PBE+D3(BJ) predicts that GaSbSeTe$_{2}$ (C2/m) has a density of states within about 0.2 eV of the Fermi level of 0.345 states/eV per atom. DFT (PBE) gives Au2InSb (P21/m) a density of states within about 0.2 eV of the Fermi level of 0.435 states/eV per atom. SCAN predicts that Fe2NF (P-4m2) (at 5 GPa) has a density of states within about 0.2 eV of the Fermi level of 0.580 states/eV per atom, a mean Fermi velocity of 1.993 10⁵ m/s, a spin polarisation near the Fermi level of -63.02 % and a largest spin moment on one atom of 2.076 μB. DFT (PBE) gives TiBiFe2O6 (R3) (+2.25% shear strain between [11-20] and [0001]) (remark: not the ground state) a density of states within about 0.2 eV of the Fermi level of 0.560 states/eV per atom, a spin polarisation near the Fermi level of -99.98 %, a largest spin moment on one atom of 3.813 μB, an energy relative to the unstrained cell of 0.709 meV/atom and a shear stress of 0.858 GPa. WC predicts that WAl (Cmmm) has a density of states within about 0.2 eV of the Fermi level of 0.454 states/eV per atom. DFT (PBE) gives Nb3RuN4 (P3m1) a density of states within about 0.2 eV of the Fermi level of 0.427 states/eV per atom. DFT (PBE) gives KYNb$_{2}$O$_{6}$ (P4/mmm) a density of states within about 0.2 eV of the Fermi level of 0.311 states/eV per atom. optB88-vdW predicts that HfSnTe4 (P-3m1) has a density of states within about 0.2 eV of the Fermi level of 0.341 states/eV per atom, a shear modulus (Hill average) of 11.77 GPa, a Young's modulus (Hill average) of 30.72 GPa, an elastic constant C11 of 68.48 GPa, an elastic constant C12 of 24.71 GPa and an elastic constant C13 of 12.81 GPa.